Compound  Case  Method  Remark  Result
(101)-oriented α-cristobalite SiO2 with surface Si–H species at an areal density of 4.9 nm⁻²  MoCl5 adsorbed, 1.63 nm² cell  transition-state theory on r²SCAN+rVV10  not checked against measurements  log10 of the rate constant of molecular desorption in s⁻¹ (150 °C) 12.6
bare W(110)  tetrakis(ethylmethylamido)hafnium adsorbed on a full inhibitor layer of pyridine (bound by pyridine → C5H4N* + ½ H2; 4.7 per nm²), 1.48 nm² cell  transition-state theory on optB88-vdW//r²SCAN+rVV10  not checked against measurements; with estimated vibrations  log10 of the rate constant of molecular desorption in s⁻¹ (150 °C) 10.6; log10 of the rate constant of molecular desorption in s⁻¹ (250 °C) 12.5
TiN (100), bare  tetrakis(dimethylamido)zirconium adsorbed on a full inhibitor layer of aniline (bound by aniline → C6H6N* + ½ H2; 4.5 per nm²), less one molecule per cell,, 1.78 nm² cell  transition-state theory on rev-vdW-DF2//r²SCAN+rVV10  not checked against measurements; with estimated vibrations  log10 of the rate constant of molecular desorption in s⁻¹ (150 °C) 12.5
Cl-terminated Si(100)-(2×1), one Cl per surface dimer atom  SiHCl3 adsorbed, 1.18 nm² cell  transition-state theory on optB88-vdW//r²SCAN+rVV10  not checked against measurements  log10 of the rate constant of molecular desorption in s⁻¹ (150 °C) 12.6
Si-H/NH-terminated β-Si3N4(0001) (6.0 and 6.0 nm⁻², respectively)  (dimethylamino)trimethylsilane adsorbed, 1.50 nm² cell  transition-state theory on optB88-vdW//r²SCAN+rVV10  not checked against measurements  log10 of the rate constant of molecular desorption in s⁻¹ (150 °C) 10.3; log10 of the rate constant of molecular desorption in s⁻¹ (250 °C) 11.8; log10 of the rate constant of molecular desorption in s⁻¹ (350 °C) 12.7
bare Ru(0001)  tricarbonyl(2,3-dimethylbutadiene)ruthenium adsorbed on a full inhibitor layer of trimethoxy(propyl)silane (bound by Si(nPr)(OMe)3 → SiC6H15O3* + ½ H2; 1.9 per nm²), 1.57 nm² cell  transition-state theory on optB88-vdW//r²SCAN+rVV10  not checked against measurements; with estimated vibrations  log10 of the rate constant of molecular desorption in s⁻¹ (150 °C) 11.8
amorphous Al2O3 with 7.2 OH per nm²  tricarbonyl(trimethylenemethane)ruthenium adsorbed on a full inhibitor layer of acetic acid (bound by AcOH + OH* → C2H3O2* + H2O; 5.4 per nm²), less one molecule per cell,, 1.11 nm² cell  transition-state theory on HSE06-D3(BJ)//r²SCAN+rVV10  not checked against measurements; one patch of a glass that a learned potential made; the reference layer relaxed to a lower form; the slab has a lower form; with estimated vibrations  log10 of the rate constant of molecular desorption in s⁻¹ (150 °C) 11.6; log10 of the rate constant of molecular desorption in s⁻¹ (250 °C) 12.8